r2SCAN on r2SCAN+rVV10 geometries gives a Cl atom (in Cl3Hf; bonded to Hf; one of 3 alike) of the adsorbed product of the step Si-H* + HfCl4 → Si-HfCl3* + HCl on (2×1)-reconstructed Si(100) surface with each dimer atom capped by one H (coverage 0.85 per nm²) (remark: the product may have lower forms) a net Bader charge of the chlorine atom in the ground state of -0.59 e and a peak-to-peak variation of the initial-state chlorine 2p3/2 shift among like atoms of 0.07 eV.

r2SCAN on r2SCAN+rVV10 geometries gives a Cl atom (in Cl3HOTa; bonded to Ta) of the adsorbed product of the step O-TaCl4* + H2O → O-TaCl3(OH)* + HCl (earlier: TaCl5 binds at O-H and loses Cl as HCl) on amorphous InGaZnO4 with 6.9 OH groups/nm² (coverage 0.86 per nm²) (remark: one small patch, and a learned potential made the glass; the surface is metastable, as it has a lower form; the product may have lower forms) a net Bader charge of the chlorine atom in the ground state of -0.58 e, a Bader charge on core-ionised Cl, counting the hole's positive charge of 0.10 e and a screening electrons gained by the adsorbate with the core hole (Bader count, which overstates charge transfer) of 0.20.

r2SCAN on r2SCAN+rVV10 geometries gives a Cl atom (in Cl3Si; bonded to Si, and to Zr of the surface; one of 2 alike) of reacted SiCl4 (split into Cl3Si (on O and Zr) and Cl (on Zr)) on bare monoclinic ZrO2(-111) (coverage 0.75 per nm²) (remark: other products may be lower) a net Bader charge of the chlorine atom in the ground state of -0.73 e, a Bader charge on core-ionised Cl, counting the hole's positive charge of 0.01 e and a screening electrons gained by the adsorbate with the core hole (Bader count, which overstates charge transfer) of 0.17.

r2SCAN on r2SCAN+rVV10 geometries gives a Cl atom (bonded to Si of the surface) of reacted SiH2Cl2 (split into ClH2Si (on Ni and Si) and Cl (on Si)) on bare Pnma-NiSi(010) (shortest cell edge along b) (coverage 0.89 per nm²) (remark: the thin slab distorts; the surface is metastable, as it has a lower form; other products may be lower) a net Bader charge of the chlorine atom in the ground state of -0.76 e, a Bader charge on core-ionised Cl, counting the hole's positive charge of -0.09 e and a screening electrons gained by the adsorbate with the core hole (Bader count, which overstates charge transfer) of 0.47.

r2SCAN on r2SCAN+rVV10 geometries gives a Cl atom (bonded to Zr, and to Ir of the surface; one of 2 alike) of intact adsorbed ZrCl4 on p(2×2)-O/Ir(111) (0.25 ML, fcc hollow) (coverage 0.98 per nm²) a net Bader charge of the chlorine atom in the ground state of -0.51 e, a Bader charge on core-ionised Cl, counting the hole's positive charge of 0.01 e and a screening electrons gained by the adsorbate with the core hole (Bader count, which overstates charge transfer) of 0.54.

r2SCAN on r2SCAN+rVV10 geometries gives a Cl atom (in Cl5Si2; bonded to Si; one of 5 alike) of the adsorbed product of the step O-H* + Si2Cl6 → O-Si(SiCl3)Cl2* + HCl (SiCl3 = trichlorosilyl) on amorphous SiO2 with 4.1 OH groups/nm² (coverage 0.69 per nm²) (remark: one small patch, and a learned potential made the glass; the surface is metastable, as it has a lower form; the product may have lower forms) a net Bader charge of the chlorine atom in the ground state of -0.71 e, a Bader charge on core-ionised Cl, counting the hole's positive charge of 0.03 e, a screening electrons gained by the adsorbate with the core hole (Bader count, which overstates charge transfer) of 0.06 and a peak-to-peak variation of the initial-state chlorine 2p3/2 shift among like atoms of 0.36 eV.

r2SCAN on r2SCAN+rVV10 geometries gives a Cl atom (bonded to H, and to Ru of the surface; donating an H bond to O) of intact adsorbed HCl on Ru(0001) with a quarter monolayer of atomic oxygen adsorbed at hcp hollows in a (2×2) arrangement (coverage 0.99 per nm²) (remark: at best metastable, as a reacted form is lower) a net Bader charge of the chlorine atom in the ground state of -0.35 e, a Bader charge on core-ionised Cl, counting the hole's positive charge of 0.10 e and a screening electrons gained by the adsorbate with the core hole (Bader count, which overstates charge transfer) of 0.43.

r2SCAN on r2SCAN+rVV10 geometries predicts that a Cl atom (bonded to Ta of the surface) of reacted HCl (split into Cl (on Ta) and H (on Ta)) on clean (100) facet of the cubic polymorph of TaN (distorted structure) (coverage 0.65 per nm²) (remark: the thin slab distorts; the surface is metastable, as it has a lower form; other products may be lower) has a net Bader charge of the chlorine atom in the ground state of -0.67 e, a Bader charge on core-ionised Cl, counting the hole's positive charge of -0.01 e and a screening electrons gained by the adsorbate with the core hole (Bader count, which overstates charge transfer) of 0.34.

r2SCAN on r2SCAN+rVV10 geometries predicts that a Cl atom (bonded to Al, and to Cu of the surface) of intact adsorbed AlMe2Cl on clean Cu(111) (coverage 1.14 per nm²) has a net Bader charge of the chlorine atom in the ground state of -0.73 e, a Bader charge on core-ionised Cl, counting the hole's positive charge of -0.09 e and a screening electrons gained by the adsorbate with the core hole (Bader count, which overstates charge transfer) of 0.52.

r2SCAN on r2SCAN+rVV10 geometries predicts that a Cl atom (in Cl3Hf; bonded to Hf, and to Mo of the surface; one of 2 alike) of the adsorbed product of the step HfCl4 → HfCl3* + Cl* on bare Mo(110) (coverage 0.89 per nm²) (remark: the product may have lower forms) has a net Bader charge of the chlorine atom in the ground state of -0.66 e, a Bader charge on core-ionised Cl, counting the hole's positive charge of -0.07 e, a screening electrons gained by the adsorbate with the core hole (Bader count, which overstates charge transfer) of 0.64 and a peak-to-peak variation of the initial-state chlorine 2p3/2 shift among like atoms of 0.19 eV.

r2SCAN predicts that interstitial Cl in TiSi2 in Fddd (most stable site, Cl takes a site of Si and pushes that atom out, Cl next to 5 Ti and 10 Si, host Si displaced off the lattice sites) has a q_Bader(Cl) of -0.80 e and a V_Bader(Cl) of 17.2 Å^3.

r2SCAN on r2SCAN+rVV10 geometries gives a Cl atom (bonded to Ta; Cl-Ta 2.26 Å; one of 2 alike) of intact adsorbed TaCl5 on amorphous Al2O3 with 7.2 F per nm² (coverage 0.90 per nm²) (remark: one small patch, and a learned potential made the glass; the surface is metastable, as it has a lower form; a bond of the surface opens) a net Bader charge of the chlorine atom in the ground state of -0.45 e, a Bader charge on core-ionised Cl, counting the hole's positive charge of 0.14 e, a screening electrons gained by the adsorbate with the core hole (Bader count, which overstates charge transfer) of 0.15 and a peak-to-peak variation of the initial-state chlorine 2p3/2 shift among like atoms of 0.15 eV.

r2SCAN on r2SCAN+rVV10 geometries gives a Cl atom (bonded to 3 Zn of the surface) of reacted MoO2Cl2 (split into ClMoO2 (on F, O and Zn) and Cl (on Zn)) on fluorinated wurtzite ZnO(10-10), with 11.9 F per nm² (coverage 0.75 per nm²) (remark: the surface is metastable, as it has a lower form; other products may be lower) a net Bader charge of the chlorine atom in the ground state of -0.59 e, a Bader charge on core-ionised Cl, counting the hole's positive charge of 0.04 e and a screening electrons gained by the adsorbate with the core hole (Bader count, which overstates charge transfer) of 0.33.

r2SCAN on r2SCAN+rVV10 geometries predicts that a Cl atom (in Cl3Mo; bonded to Mo, and to 2 W of the surface) of the adsorbed product of the step MoCl4* → MoCl3* + Cl* (earlier: MoCl5 dissociates at its bond to Cl) on clean W(110) (coverage 0.88 per nm²) (remark: the product may have lower forms) has a net Bader charge of the chlorine atom in the ground state of -0.63 e, a Bader charge on core-ionised Cl, counting the hole's positive charge of -0.09 e and a screening electrons gained by the adsorbate with the core hole (Bader count, which overstates charge transfer) of 0.66.

r2SCAN on r2SCAN+rVV10 geometries gives a Cl atom (in Cl3Hf; bonded to Hf; Cl-Hf 2.29 Å) of the adsorbed product of the step HfCl4 → HfCl3* + Cl* on bare Ge(100) p(2×2) surface with tilted dimers (coverage 0.78 per nm²) (remark: the product may have lower forms; less sure, as electrons probably drifted into a level that the hole pulls down) a Bader charge on core-ionised Cl, counting the hole's positive charge of 0.10 e and a screening electrons gained by the adsorbate with the core hole (Bader count, which overstates charge transfer) of 0.42.

r2SCAN on r2SCAN+rVV10 geometries gives a Cl atom (in Cl3Si; bonded to Si, and to Hf of the surface; one of 2 alike) of the adsorbed product of the step O-H* + SiCl4 → O-SiCl3* + HCl on hydroxylated monoclinic HfO2(-111), with 2.3 terminal OH and 2.3 bridging OH per nm² (coverage 0.76 per nm²) (remark: the product may have lower forms) a net Bader charge of the chlorine atom in the ground state of -0.72 e, a Bader charge on core-ionised Cl, counting the hole's positive charge of 0.00 e, a screening electrons gained by the adsorbate with the core hole (Bader count, which overstates charge transfer) of 0.20 and a peak-to-peak variation of the initial-state chlorine 2p3/2 shift among like atoms of 0.19 eV.

r2SCAN on r2SCAN+rVV10 geometries predicts that a Cl atom (in ClH2Si; bonded to Si) of the adsorbed product of the step N-H* + SiH2Cl2 → N-SiH2Cl* + HCl on β-Si3N4(0001) surface with 6.0 NH2 and 6.0 NH groups per nm² (coverage 0.67 per nm²) (remark: the product may have lower forms) has a net Bader charge of the chlorine atom in the ground state of -0.79 e, a Bader charge on core-ionised Cl, counting the hole's positive charge of 0.01 e and a screening electrons gained by the adsorbate with the core hole (Bader count, which overstates charge transfer) of 0.16.

RPBE gives Cl(i) diffusion in cubic Ni in Fm-3m (ferromagnetic, at the highest saddle for diffusion in three dimensions, Cl next to 4 Ni) a q_Bader(Cl) of -0.54 e, a V_Bader(Cl) of 12.5 Å^3, a μ(Cl) of 0.06 μB and a change in total magnetic moment relative to the perfect crystal of -1.7 μB.

r2SCAN on r2SCAN+rVV10 geometries gives a Cl atom (in C2H6ClSi; bonded to Si, and to Al of the surface) of reacted SiMe2Cl2 (split into C2H6ClSi (on Al and Ni) and Cl (on Al and Ni)) on bare NiAl(110) (coverage 1.08 per nm²) (remark: other products may be lower) a net Bader charge of the chlorine atom in the ground state of -0.81 e, a Bader charge on core-ionised Cl, counting the hole's positive charge of -0.12 e and a screening electrons gained by the adsorbate with the core hole (Bader count, which overstates charge transfer) of 0.57.

r2SCAN on r2SCAN+rVV10 geometries predicts that a Cl atom (bonded to Ti of the surface) of reacted SiCl4 (split into Cl3Si (on Ti) and Cl (on Ti)) on clean (100)-oriented TiN surface (coverage 0.86 per nm²) (remark: other products may be lower) has a net Bader charge of the chlorine atom in the ground state of -0.67 e, a Bader charge on core-ionised Cl, counting the hole's positive charge of -0.01 e and a screening electrons gained by the adsorbate with the core hole (Bader count, which overstates charge transfer) of 0.43.

r2SCAN gives Cl on Se's site at the coherent twin boundary on (111) in ZnSe in F-43m (a rotation twin, charge +1) a Bader charge of Cl at the site nearest the fault plane of -0.68 e, a dNN(Cl), site closest to fault plane of 2.628 Å, a Bader charge of Cl far from the fault of -0.68 e and a dNN(Cl) far from the fault of 2.629 Å.

r2SCAN on r2SCAN+rVV10 geometries gives a Cl atom (bonded to B, and to Rh of the surface; one of 3 alike) of intact adsorbed BCl3 on clean Rh(111) (coverage 1.01 per nm²) (remark: at best metastable, as a reacted form is lower) a net Bader charge of the chlorine atom in the ground state of -0.61 e, a Bader charge on core-ionised Cl, counting the hole's positive charge of -0.05 e and a screening electrons gained by the adsorbate with the core hole (Bader count, which overstates charge transfer) of 0.61.

r2SCAN on r2SCAN+rVV10 geometries gives a Cl atom (bonded to Ru of the surface) of intact adsorbed SOCl2 on clean (110)-oriented RuAl surface (coverage 1.00 per nm²) (remark: partly dissociated, with a bond stretched by over 18%; at best metastable, as a reacted form is lower) a net Bader charge of the chlorine atom in the ground state of -0.46 e, a Bader charge on core-ionised Cl, counting the hole's positive charge of 0.00 e and a screening electrons gained by the adsorbate with the core hole (Bader count, which overstates charge transfer) of 0.61.

r2SCAN on r2SCAN+rVV10 geometries gives a Cl atom (bonded to Al; accepting an H bond from O) of intact adsorbed AlMe2Cl on OH/4H-SiC(0001) (1 OH on every top-layer Si) (coverage 1.02 per nm²) (remark: an idealized termination) a net Bader charge of the chlorine atom in the ground state of -0.81 e, a Bader charge on core-ionised Cl, counting the hole's positive charge of 0.01 e and a screening electrons gained by the adsorbate with the core hole (Bader count, which overstates charge transfer) of 0.10.